| crystal | space group | method | remark | energy of mixing ΔE_mix (reference states: GaAlS3 and InAlS3, both in space group Cm) [meV per atom] |
|---|---|---|---|---|
| ordered In0.5Ga0.5AlS3 | Cm | DFT (r2SCAN) | doubtful: it includes the strain energy of another functional's geometry | -27.93 |